amorphous multicomponent oxide with In, Ga and Zn cations in a mole ratio of 1:2:1, O atom (bonded to 3 In and 1 Zn; 3.65 Å from the defect) at an O vacancy holding one H (charge +1; as H on metal; the missing O was bonded to 1 In, 1 Ga and 1 Zn; nearest metals Ga at 1.7 Å, Zn at 1.9 Å, In at 2.9 Å, Zn at 3.5 Å and Ga at 3.5 Å) by HSE06 on r2SCAN geometries (remark: such values missed their lab check; a learned potential made the glass; includes a lasting rearrangement of the glass) → nuclear quadrupole coupling constant C_Q of ¹⁷O -2.93 MHz
alpha-Ga2O3 in R-3c, Br on O's site, with the pure elements as reservoirs by DFT-HSE06 (remark: not checked against measurements) → formation energy ΔE_f with the Fermi level at the center of the bandgap 5.04 eV, favoured charge state with the Fermi energy at the middle of the band gap 1 e, defect formation energy at the valence band maximum (q = +1) 2.72 eV